{"compound": "Zr2Ti3N5", "space_group": "Immm, orthorhombic", "method": "optPBE-vdW", "mean density of states in a window of roughly ±0.4 eV centred on EF [states/eV per atom]": 0.442}
{"compound": "CsAgSiAs2", "space_group": "C2/m", "method": "DD-RSH-CAM", "calculated largest energy gap near the Fermi level [eV]": 1.537, "calculated energy of the lowest unoccupied state relative to the highest occupied state [eV]": 1.537}
{"compound": "monoclinic disilver carbonate", "system": "Co_C, 1 in every 6 substituted", "method": "HSE06", "remark": "doubtful: the moment doesn't fit the electron count, so bands are partly filled on this k-mesh", "calculated largest energy gap near the Fermi level [eV]": 1.496, "calculated energy of the lowest unoccupied state relative to the highest occupied state [eV]": 0.000, "total spin magnetic moment of the cell [μB]": 4.167, "maximum local spin moment [μB]": 2.898, "measured": "undoped Ag2CO3 (monoclinic, P21/m): band gap 2.5 eV"}
{"compound": "antiperovskite Co3InN", "system": "Bi_In, 1 in every 7 substituted", "method": "r²SCAN+rVV10", "mean density of states in a window of roughly ±0.4 eV centred on EF [states/eV per atom]": 0.468, "DOS spin polarization near EF [%]": -54.60, "total spin magnetic moment of the cell [μB]": 23.16, "maximum local spin moment [μB]": 1.125}
{"compound": "In2Al2PAs3", "space_group": "Amm2, orthorhombic", "method": "HSE06", "calculated largest energy gap near the Fermi level [eV]": 1.659, "calculated energy of the lowest unoccupied state relative to the highest occupied state [eV]": 1.659}
{"compound": "Cu3Au-type TiPt3", "system": "Zr_Pt, 16.7% Zr-doped", "method": "LDA", "mean density of states in a window of roughly ±0.4 eV centred on EF [states/eV per atom]": 0.704}
{"compound": "SrCa2Mg2Ga2", "space_group": "R-3m, rhombohedral", "system": "(11-20) surface plane, 4.8 Å thin film", "method": "PET-OMat-S (machine-learned potential)", "surface energy per unit area [J/m^2]": 0.5}
{"compound": "Y2AuZn3Ga4", "space_group": "C222, orthorhombic", "system": "Al_Ga (site 1 of 3), 1 in every 12 substituted", "method": "HSE06", "mean density of states in a window of roughly ±0.4 eV centred on EF [states/eV per atom]": 0.282}
{"compound": "AgAlSe2", "space_group": "P42/m", "system": "(101) surface, 4.3 Å film", "method": "HSE06", "calculated E_gap [eV]": 3.1, "measured": "bulk AgAlSe2 (chalcopyrite, I-42d): band gap 2.55 eV"}
{"compound": "Rh2ZnIn2", "space_group": "P4/mbm", "method": "vdW-DF2", "remark": "doubtful: it includes the strain energy of another functional's geometry", "enthalpy of formation [eV per atom]": -0.1}
{"compound": "Co3Si2", "space_group": "P-3m1", "system": "Al substituting for Si, 1 in 12", "method": "optB86b-vdW", "mean density of states in a window of roughly ±0.4 eV centred on EF [states/eV per atom]": 0.580}
{"compound": "In6SnP4As2Sb", "space_group": "C2, monoclinic", "system": "dopants on mutually distant sites", "method": "r²SCAN", "lattice constant a [Å]": 6.123, "b lattice parameter [Å]": 42.29, "unit-cell parameter c [Å]": 6.122, "closest separation of the Sn atom pair [Å]": 7.378}
{"compound": "InAl5N3As3", "space_group": "Cm, monoclinic", "system": "Al_As^{0} (site 2 of 3), 36-atom supercell", "method": "AM05", "calculated energy of the lowest unoccupied state relative to the highest occupied state [eV]": 0.000}
{"compound": "K2PdF3Cl", "space_group": "Amm2, orthorhombic", "system": "Ag_Pd, 1 in every 4 substituted", "method": "PBEsol", "energy of substitution [eV]": 0.6}
{"compound": "CaRuFeP2", "space_group": "I-4m2", "system": "Te substituting for P, 1 in 10", "method": "PET-OMat-S (machine-learned potential)", "energy of substitution [eV]": 2.0}
{"compound": "W3Mo5", "space_group": "Im-3m", "system": "neutral C interstitial, 32-atom cell, W-rich", "method": "PET-MAD-S 1.6 (machine-learned potential)", "formation energy E_f [eV]": 1.8}